Calculated properties

- fcc Cu Σ19(331)[1-10] STGB containing a solute Ta atom, substituting for Cu in the grain-boundary plane, one solute per 1.11 nm² of GB area: r2SCAN (remark: this method missed its lab check) segregation energy from a substitutional site in bulk Cu (negative if bound) -0.31 eV